Computed values

Compound & Space group & System & Theory & Remark & Result \\
\hline
K2CdSnO4 & I-4 & - & r2SCAN meta-GGA & without LO-TO splitting & maximum zone-center phonon frequency (no LO-TO splitting) 669 1/cm \\
triclinic AlInLi$_{2}$Se$_{3}$S & P1, triclinic & - & r2SCAN meta-GGA & - & mean clamped-ion dielectric constant 4.828; isotropically averaged refractive index n(λ → ∞) 2.197 \\
orthorhombic CaAuCsTe$_{2}$ & Cmme, orthorhombic & - & MACE-MPA-0 (machine-learned potential) & - & E$_{form}$ -1.04 eV/atom \\
TiNbAl & P63/mmc & - & HSEsol & - & volume 16.2 Å3/atom \\
cubic PdPtHfSc & F-43m, cubic & - & SevenNet-l3i5 (machine-learned potential) & - & volume 18.2 Å3/atom \\
orthorhombic MgSr$_{2}$Sb$_{2}$ & Cmc2$_{1}$, orthorhombic & -0.8% [001] uniaxial strain & DFT (PBEsol) & without LO-TO splitting & maximum zone-center phonon frequency (no LO-TO splitting) 253 1/cm \\
monoclinic ordered Zr$_{0.5}$Ti$_{0.5}$Br$_{4}$ & P2, monoclinic & same cell size and shape as HfZrBr$_{8}$ & DFT-LDA & - & calculated minimum direct band gap 1.935 eV \\
tetragonal ZnAu$_{2}$MgBa & I-4m2, tetragonal & - & WC & - & density of states within about 0.2 eV of the Fermi energy 0.420 states/eV per atom \\